bare bixbyite Y2O3(111), recoil ejection of O from the surface, kick along the outward normal to the O atom, which has 3 O-Y bonds to the surface and is outermost, 1.94 nm² cell at 0 K | r2SCAN | mean O-Y bond length between it and the substrate before the kick 2.20 Å | pre-kick Bader charge of the kicked O -1.43 e | mean Bader charge ⟨q_Y⟩ of its bonding partners before the recoil 2.18 e
clean Ru(0001), band of the in-plane vibration of H bonded to three Ru (mixed with the up-and-down vibration of H bonded to three Ru; the higher in wavenumber of 2 such; one mode per cell) at the reacting site before the step SiH3* → SiH2* + H* (earlier: SiH4 dissociates at its bond to H), lateral cell size 1.0 nm² | PBEsol (remark: not checked against measurements; other bonds also changed, which the equation doesn't show) | infrared band strength per cell for out-of-plane polarisation 0.5 km/mol
5-layer MoSe2 in AbA BcB CaC BcB CaC stacking, atomic planes listed from the bottom, A/B/C for anions and a/b/c for cations | LDA (remark: not checked against measurements) | a (constrained to the monolayer lattice constant a_ML) 3.244 Å | potential step ΔV (upper minus lower vacuum) -139.1 mV | out-of-plane polarization P_2D (positive upward) -1.232 pC/m
hydrogen-covered InN(000-1), reaction GaH(g) + H* → GaH2* (insertion in a surface bond) at a surface N atom, θ_H = 0.75 ML, cell area 1.30 nm² | HSE06-D3(BJ)//r²SCAN+rVV10 (remark: not checked against measurements) | ΔE‡ (from the adsorbed state) 1.43 eV | transition-state energy relative to the separated reactants -0.29 eV | barrier for the reverse reaction 1.23 eV
V_Ga close to the coherent Al0.25Ga0.75N/GaN(0001) heterointerface, Al0.25Ga0.75N strained to GaN, interface 2: N-polar GaN(000-1) in contact with Al0.25Ga0.75N, site 3.5 Å into Al0.25Ga0.75N with 4 N neighbours | HSE06 (remark: one site in one model; this method missed its lab check) | Fermi contact coupling of 14N at the atom carrying the most spin, charge state -2 35.4 MHz
substitutional Cu_Al at the coincidence boundary between NiAl (110) and N-terminated wz-AlN (000-1), Al replaced by a solute atom 3.0 Å from the interface, coverage one solute per 0.93 nm², 8 and 11 surface cells matched, relative rotation 12.4°, AlN strained 3.7% and -2.7% | r2SCAN (remark: not checked against measurements; an idealized interface, with no sites tried inside the AlN) | solute segregation energy, referenced to a substitutional site in bulk NiAl (negative values favour segregation) -0.32 eV
2H-tungsten diselenide, N-on-Se substitution, 2H polytype, at the measured lattice, charge 0, C3v symmetry, atom: the defect's N, with 3 W as neighbours | r2SCAN | highest local vibrational mode (LVM) frequency with only this atom allowed to move 575 cm^-1 | middle principal Einstein frequency of the atom with the rest of the lattice held fixed 574 cm^-1 | lowest vibrational wavenumber from the single-atom partial Hessian (all other atoms frozen) 567 cm^-1
Mo((CH3)3CN)2Cl2* → Mo(CH3C(CH2)(CH3)N)((CH3)3CN)Cl2* + H* on Mo(110) with 11.4 Si nm⁻² preadsorbed, simulation cell of 1.75 nm² in the surface plane | harmonic transition-state theory on rev-vdW-DF2 (remark: this method missed its lab check on clean surfaces' barriers; the surface itself rearranges; may be too fast, as any rise to the separated fragments isn't counted) | log10 of the reactive sticking probability at 300 °C -1.4